Calculated properties

Q: What does r2SCAN+rVV10//rev-vdW-DF2 give for the reaction ZrCl* → Zr* + Cl* on Si-terminated ZrSi2(021) (axes c < a < b) (remark: this method puts whole depositions too far uphill)?
A: The reaction energy (each species adsorbed separately) is 0.66 eV.

Task: estimate the optB88-vdW//rev-vdW-DF2 result for the surface step CH3* + O* → CH2* + OH* on the (111) face of copper (remark: not checked against measurements).
Answer: reaction energy (each species adsorbed separately) 0.25 eV

Task: estimate the r2SCAN+rVV10//rev-vdW-DF2 result for the reaction AlH* → Al* + H* on the Al/Ir-terminated IrAl(110) surface (remark: this method puts whole depositions too far uphill).
Answer: reaction energy (each species adsorbed separately) -0.11 eV

Task: estimate the rev-vdW-DF2//r2SCAN+rVV10 result for the reaction TiCl4 → TiCl3* + Cl* at a full inhibitor layer of bis(dimethylamino)dimethylsilane (bound by SiMe2(NMe2)2 → SiC6H17N2* + ½ H2; 1.9 per nm²) on bare Ru(0001) surface (surface cell area 1.57 nm²) (remark: not checked against measurements; the inhibitors move aside, over an unknown barrier).
Answer: reaction energy (from the separated reactants to the adsorbed products) -1.58 eV

Q: What does rev-vdW-DF2//r2SCAN+rVV10 give for the reaction iPrOH → OiPr* + H* (by O-H scission; iPrOH = isopropanol) on bare Mo(110) surface (surface cell area 1.12 nm²) (remark: not checked against measurements)?
A: The reaction energy (from the separated reactants to the adsorbed products) is -2.57 eV.

Q: What does rev-vdW-DF2 give for the reaction CFO* → CF* + O* on Rh(211) (remark: not checked against measurements)?
A: The reaction energy (each species adsorbed separately) is -0.09 eV.

Task: estimate the optB88-vdW//rev-vdW-DF2 result for the reaction Co(tmeda)Cl2* → Co(CH3N(CH3)CH2CHN(CH3)CH3)Cl2* + H* on Al/Co-terminated CoAl(110) (tmeda: tetramethylethylenediamine) (remark: this method puts whole depositions too far uphill).
Answer: reaction energy (each species adsorbed separately) -0.45 eV

Task: estimate the rev-vdW-DF2//r2SCAN+rVV10 result for the reaction Hf(NMe2)4 → HfC8H24N4(H)* (in which the surface's O-H bond parts, with what it took from the surface in brackets; Hf(NMe2)4 = tetrakis(dimethylamido)hafnium) at a full inhibitor layer of benzenethiol (bound by PhSH + OH* → C6H5S* + H2O; 4.2 per nm²), less one molecule per cell, on OH-terminated amorphous HfO2 (6.7 OH nm⁻²) (surface cell area 1.19 nm²) (remark: not checked against measurements; one patch of a glass that a learned potential made).
Answer: reaction energy (from the separated reactants to the adsorbed products) -1.45 eV

Q: What does rev-vdW-DF2 give for SiF(ads) → F(ads) + Si(ads) on NiSi(111) (Ni/Si termination) (remark: not checked against measurements)?
A: The reaction energy (each species adsorbed separately) is -0.40 eV.

Q: What does r2SCAN+rVV10 give for the reaction Si-H* + Hf(MeCp)2Me2 → Si-Hf(MeCp)2Me* + CH4 (Hf(MeCp)2Me2 = dimethylbis(methylcyclopentadienyl)hafnium) on Si(100)-(2×1), with one H on each dimer atom (1.18 nm² cell) (remark: not checked against measurements)?
A: The reaction energy (from the separated reactants to the adsorbed products) is -1.24 eV, the reaction energy (from the separated reactants to the separated products) is -1.06 eV and the desorption energy of the gaseous product is 0.18 eV.

Task: estimate the r2SCAN+rVV10//rev-vdW-DF2 result for the loss of one H atom from adsorbed BH2Cl to the Ir(111) surface, leaving BHCl* and H* (remark: not checked against measurements).
Answer: reaction energy (each species adsorbed separately) 0.00 eV

Task: estimate the RPBE//rev-vdW-DF2 result for the reaction Sc(MeCp)3* → Sc(MeCp)2* + (MeCp)* on Al/Sc-terminated Al3Sc(111) (remark: this method puts whole depositions too far uphill).
Answer: reaction energy (each species adsorbed separately) -0.15 eV

Task: estimate the r2SCAN+rVV10//rev-vdW-DF2 result for the reaction CH3CH(CH3)NCCH2* → CH3C(CH3)NCCH2* + H* on Si-terminated NiSi2(111) (remark: not checked against measurements).
Answer: reaction energy (each species adsorbed separately) 0.42 eV

Task: estimate the RPBE//r2SCAN+rVV10 result for the reaction Cl* + H* → HCl(g) (recombinative desorption) at neighbouring atoms of two dimers in one row (Ge-Cl and Ge-H) on otherwise clean Ge(001)-2×1, strained by +1.5% in its plane (2.64 nm² cell) (remark: not checked against measurements).
Answer: reaction energy (to the separated products) 1.17 eV, reaction energy (to the adsorbed products, before desorption) 1.17 eV and desorption energy of the gaseous product 0.00 eV

Task: estimate the r2SCAN+rVV10 result for the reaction O-H* + HfCl4 → O-HfCl3* + HCl at a full inhibitor layer of bis(dimethylamino)dimethylsilane (bound by SiMe2(NMe2)2 + H* → SiC4H12N* + C2H7N; 2.1 per nm²), less one molecule per cell, on OH-terminated amorphous SiO2 (4.1 OH nm⁻²) (surface cell area 1.45 nm²) (remark: not checked against measurements; one patch of a glass that a learned potential made; the reference layer relaxed to a lower form; the slab has a lower form).
Answer: reaction energy (from the separated reactants to the separated products) -0.53 eV

Task: estimate the rev-vdW-DF2 result for the reaction Si3H8* → SiH3SiHSiH3* + H* on Si-terminated PtSi(011) (axes b < a < c) (remark: not checked against measurements).
Answer: reaction energy (each species adsorbed separately) -1.47 eV

Task: estimate the RPBE//rev-vdW-DF2 result for the reaction Mo(CH3NCH2)(N(CH3)2)* → Mo(N(CH3)2)* + CH3NCH2* on Si-terminated hexagonal MoSi2(10-11) (remark: this method puts whole depositions too far uphill).
Answer: reaction energy (each species adsorbed separately) -0.31 eV

Q: What does optB88-vdW//r2SCAN+rVV10 give for the reaction MoOF4 → MoOF3* + F* at a full inhibitor layer of butanethiol (bound by BuSH → C4H9S* + ½ H2; 5.6 per nm²) on clean (100)-oriented TiN surface (surface cell area 1.78 nm²) (remark: not checked against measurements; other bonds change too; the inhibitors move aside, over an unknown barrier; the reference layer relaxed to a lower form)?
A: The reaction energy (from the separated reactants to the adsorbed products) is -1.36 eV.

Q: What does RPBE//rev-vdW-DF2 give for the reaction NH* + O* → OH* + N* on Si-terminated CoSi2(111) precovered with 16.1 Si per nm² (supercell area of 1.12 nm²) (remark: not checked against measurements; the surface itself rearranges)?
A: The reaction energy (each species adsorbed separately) is -0.39 eV.

Task: estimate the rev-vdW-DF2 result for the loss of one O atom from adsorbed CH2CHCH2O to the Co(0001) surface, leaving CH2CHCH2* and O* (remark: not checked against measurements).
Answer: reaction energy (each species adsorbed separately) -0.81 eV

Q: What does ωB97M-V//r2SCAN+rVV10 give for the reaction N-H* + GeCl4 → N-GeCl3* + HCl on amorphous Si2N2O (1.7 NH2/nm², 3.4 OH/nm², 3.4 NH/nm²) (surface cell area 1.18 nm²) (remark: not checked against measurements; its edge-sharing tetrahedra may be unusually reactive; one patch of a glass that a learned potential made; the slab has a lower form)?
A: The reaction energy (from the separated reactants to the adsorbed products) is -0.41 eV, the reaction energy (from the separated reactants to the separated products) is -0.03 eV and the desorption energy of the gaseous product is 0.37 eV.

Q: What does HSE06-D3(BJ)//r2SCAN+rVV10 give for the reaction O-H* + (O)2MoCl3* → (O)3MoCl2* + HCl (later ligand exchange; following O-H* + MoCl5 → O-MoCl4* + HCl and then O-H* + O-MoCl4* → (O)2MoCl3* + HCl; the grafted Mo is bonded to two O and one OH of the surface) on α-phase Al2O3(0001) surface after hydroxylation, with an areal density of bridging OH of 15.3 nm⁻² (1.37 nm² supercell) (remark: not checked against measurements; the initial surface has a lower form)?
A: The reaction energy (to the separated products) is 0.81 eV and the reaction energy (to the adsorbed products, before desorption) is 0.31 eV.

Q: What does RPBE//r2SCAN+rVV10 give for the reaction H* + H* → H2(g) (recombinative desorption; both atoms leave one Ge atom) with both atoms from the first of two neighbouring top atoms that aren't dimerised (GeH-H and GeH-H) on H-covered Si(001)-2×1, with its top layer of Ge (2.36 nm² supercell) (remark: not checked against measurements)?
A: The reaction energy (to the separated products) is 0.47 eV and the reaction energy (to the adsorbed products, before desorption) is 0.95 eV.

Task: estimate the optB88-vdW//r2SCAN+rVV10 result for the reaction N-H* + WF6 → N-WF5* + HF on amorphous Si3N4 with 4.3 NH2 and 4.3 NH per 100 Å² of surface (surface cell area 1.16 nm²) (remark: not checked against measurements; its edge-sharing tetrahedra may be unusually reactive; one patch of a glass that a learned potential made; the slab has a lower form).
Answer: reaction energy (from the separated reactants to the adsorbed products) -0.56 eV, reaction energy (from the separated reactants to the separated products) -0.24 eV and desorption energy of the gaseous product 0.32 eV

Task: estimate the optB88-vdW//r2SCAN+rVV10 result for the reaction toluidine → C7H8N* + H* (by N-H scission; toluidine = p-toluidine) on bare W(110) (1.13 nm² cell) (remark: not checked against measurements).
Answer: reaction energy (from the separated reactants to the adsorbed products, with the surface annealed) -3.25 eV

Q: What does rev-vdW-DF2 give for the decomposition of adsorbed SiHBr to adsorbed SiH and adsorbed Br on silicon-terminated TiSi(210) (indexed with b < c < a) (remark: not checked against measurements)?
A: The reaction energy (each species adsorbed separately) is 0.06 eV.

Q: What does r2SCAN+rVV10//rev-vdW-DF2 give for the formation of CH3N* and adsorbed atomic carbon from CH3NC* on Al-terminated gamma-TiAl(110) (remark: not checked against measurements; the slab's lower magnetic state isn't used)?
A: The reaction energy (each species adsorbed separately) is -0.83 eV.

Q: What does optB88-vdW//rev-vdW-DF2 give for the decomposition of chemisorbed or physisorbed CH3C to surface-bound CH2C and H on Al/Rh-terminated RhAl(110) (remark: not checked against measurements)?
A: The reaction energy (each species adsorbed separately) is -0.03 eV.

Task: estimate the rev-vdW-DF2 result for SiIN(CH3)2* dissociation to N(CH3)2* + SiI* on TaSi2(10-12)-Si (remark: not checked against measurements).
Answer: reaction energy (each species adsorbed separately) -0.22 eV